r2SCAN+rVV10, for the best-conducting or the mean polarisation gives monoclinic GeNbTe₆ (space group No. 6) (remark: above a zero of ε1 at 0.83 eV that is too damped to count) a lowest plasmon energy (best-conducting or mean polarization) of 17.43 eV.

r2SCAN, for the best-conducting or the mean polarisation gives tetragonal Pd₃Li₄ (space group No. 139) (wavelength: 2480, thickness: 10) a lowest plasmon energy (best-conducting or mean polarization) of 7.23 eV.

r2SCAN, for the best-conducting or the mean polarisation gives Ta4NbB6 (space group Cmmm) (remark: above a zero of ε1 at 2.23 eV that is too damped to count) a lowest plasmon energy (best-conducting or mean polarization) of 23.60 eV.

r2SCAN, for the best-conducting or the mean polarisation gives cubic Sn₃Sc (space group No. 221) a lowest plasmon energy (best-conducting or mean polarization) of 13.93 eV.

r2SCAN, for the best-conducting or the mean polarisation predicts that tetragonal Al₈Se (space group No. 139) has a lowest plasmon energy (best-conducting or mean polarization) of 16.61 eV.

r2SCAN, for the best-conducting or the mean polarisation gives LaMg2Bi2 (space group P-3m1) (remark: above a zero of ε1 at 1.07 eV that is too damped to count) a lowest plasmon energy (best-conducting or mean polarization) of 11.80 eV.

r2SCAN+rVV10, for the best-conducting or the mean polarisation gives Sc2Si (space group Pnma) (remark: above a zero of ε1 at 0.58 eV that is too damped to count) a lowest plasmon energy (best-conducting or mean polarization) of 15.16 eV.

r2SCAN+rVV10, for the best-conducting or the mean polarisation gives TaGe2 (space group P6222) (remark: above a zero of ε1 at 0.77 eV that is too damped to count) a lowest plasmon energy (best-conducting or mean polarization) of 19.82 eV.

r2SCAN, for the best-conducting or the mean polarisation gives tetragonal Co₄Sc₄Ge₇ (space group No. 139) (remark: above a zero of ε1 at 1.60 eV that is too damped to count) a lowest plasmon energy (best-conducting or mean polarization) of 18.04 eV.

r2SCAN, for the best-conducting or the mean polarisation predicts that A15 AuZr₃ (remark: above a zero of ε1 at 0.72 eV that is too damped to count) has a lowest plasmon energy (best-conducting or mean polarization) of 15.72 eV.

r2SCAN, for the best-conducting or the mean polarisation gives orthorhombic Ni₂Tm₆Si (space group No. 71) (remark: above a zero of ε1 at 1.89 eV that is too damped to count) a lowest plasmon energy (best-conducting or mean polarization) of 14.11 eV.

r2SCAN, for the best-conducting or the mean polarisation predicts that cubic Zn₂Zr₄N (space group No. 227) (remark: above a zero of ε1 at 0.65 eV that is too damped to count) has a lowest plasmon energy (best-conducting or mean polarization) of 15.54 eV.

r2SCAN, for the best-conducting or the mean polarisation predicts that orthorhombic Hg₅Ac₂ (space group No. 63) (remark: above a zero of ε1 at 6.98 eV that is too damped to count) has a lowest plasmon energy (best-conducting or mean polarization) of 9.07 eV.

r2SCAN, for the best-conducting or the mean polarisation predicts that Ba4Sn2Bi5 (space group P2/m) has a lowest plasmon energy (best-conducting or mean polarization) of 10.32 eV.

PBEsol, for the best-conducting or the mean polarisation predicts that orthorhombic Ti₂CN (space group No. 74) (wavelength: 633, thickness: 10) (remark: above a zero of ε1 at 1.73 eV that is too damped to count) has a lowest plasmon energy (best-conducting or mean polarization) of 12.01 eV.

r2SCAN, for the best-conducting or the mean polarisation predicts that orthorhombic BiSc₄S₂ (space group No. 63) (remark: above a zero of ε1 at 0.40 eV that is too damped to count) has a lowest plasmon energy (best-conducting or mean polarization) of 17.19 eV.